Simulation summary

Within r2SCAN, V_O near the a-SiO2/a-InGaZnO4 interface (5.6 Å into the amorphous SiO2 from interface 2, at a site bonded to 2 Si) (remark: one site in one model; one charge is only metastable; the same calculation in HSE06 missed its lab check) is found to have an ε(+1/0) − E_VBM, a-InGaZnO4 of -0.08 eV.

near-interfacial O_i defect in an a-HfO2/a-InGaZnO4 stack (1.8 Å into the amorphous HfO2 from interface 1, bonded to 3 Hf at charge +2, bonded to 1 Ga + 2 Hf + 1 In at charge -2) was studied in HSE06 (remark: one site in one model; a metastable level; the defect moves or rebonds away from this site; its depth differs with its charge; this method missed its lab check), where its ε(-1/-2) − E_VBM, a-InGaZnO4 equals 1.08 eV, its energy from the -1/-2 transition level up to the amorphous InGaZnO4 CBM equals 1.55 eV, its ε(-1/-2) − E_VBM, a-HfO2 equals 0.77 eV and its energy from the -1/-2 transition level up to the amorphous HfO2 CBM equals 4.79 eV.

Within HSE06, substitutional Cu on an Ga site with added H near the amorphous Al2O3/amorphous InGaZnO4 interface (1.9 Å into the amorphous InGaZnO4 from interface 1) (remark: one site in one model; one charge is only metastable; the glass itself may hold the carrier; this method missed its lab check) is found to have an ε(0/-1) − E_VBM, a-InGaZnO4 of 2.96 eV.